wurtzite Al0.67Sc0.33N with 8.33% La on the cation sublattice, (0001) film at -1% biaxial strain, one quasi-random Al28Sc16La4N48 cell, uniform polarization reversal through the layered hexagonal structure
functional: r2SCAN+rVV10
average relative displacement of anions and cations on polarization reversal: 1.128 Å
average dynamical charge per anion along the switching path: -2.96 e

monoclinic As2Se3 in P21/c, B on As's site, on the 4e site with 3 Se neighbours at a mean 2.42 Å
functional: HSE
remark: a charge may not be stable; a lower state may be missing
(-2/0) defect level above the top of the valence band: 2.04 eV
(-2/0) defect level below the bottom of the conduction band: 0.02 eV

(111) face of Si with one Si–H bond per top-layer atom, ordered monolayer of the alkyne C10H18 (Si-H* + R-C≡CH → Si-CH=CHR*, R = octyl), 3.13 molecules per nm², 2 per cell
functional: rev-vdW-DF2
remark: this kind of calculation missed its lab check
monolayer thickness d between the uppermost atoms of the uncoated substrate and of the molecules, neglecting H: 8.9 Å

rocksalt-structured Al0.83Sc0.17N with substitutional Gd at a cation fraction of 4.17%, stress-free, one quasi-random Al38Sc8Gd2N48 cell
functional: HSE06 on r2SCAN+rVV10 geometries
remark: not checked against measurements; 4f levels left out
VBO vs. wurtzite phase, anion-site alignment: 1.28 eV
ΔCBM vs. wurtzite, anion alignment: -0.76 eV

clean (110) facet of Mo, reaction MoOCl4 → MoOCl3* + Cl* at a full inhibitor layer of aniline (bound by aniline → C6H6N* + ½ H2; 2.6 per nm²), less one molecule per cell,, 1.54 nm² cell
functional: optB88-vdW//r2SCAN+rVV10
remark: not checked against measurements; its electronic state is in doubt
reaction energy from the separated reactants to the adsorbed products: -5.83 eV

4H-silicon carbide, H interstitial defect complexed with As at the Si position, 4H polytype, charge +1, spin 1/2, on the quasi-cubic site of Si, about Cs symmetry, nucleus: Si with 4 C at 1.87 to 1.88 Å and 1 H at 2.10 Å, 3.23 Å from the atom with the most spin, mean of 2 alike
functional: DD-PBE0 on HSE06 geometries
remark: this charge is never the stable one
local spin population from Voronoi analysis: 0.010 electrons

O vacancy near the interface of SiO2 on Si(001) under 1.5% biaxial tension, 0.3 Å into the Si from interface 1, at a site bonded to 2 Si
functional: r²SCAN
remark: one site in one model; shallow levels aren't counted
thermodynamically stable charge state across the entire band gap of Si: 0.00 e

monoclinic hafnia in P2_1/c, monoclinic, Co at the Hf position, charge +2, spin 3/2, about C1 symmetry, nucleus: O with 1 Co at 1.90 Å and 3 Hf at 2.17 to 2.29 Å, 1.9 Å from the atom with the most spin
functional: HSE
remark: a lower, rearranged state exists; the ground state is unsure
¹⁷O A-tensor eigenvalue of smallest magnitude: -0.48 MHz
intermediate-magnitude principal value of the ¹⁷O hyperfine tensor: -0.77 MHz
largest-magnitude principal value of the ¹⁷O hyperfine tensor: 10.1 MHz
A_iso^core(¹⁷O): -3.40 MHz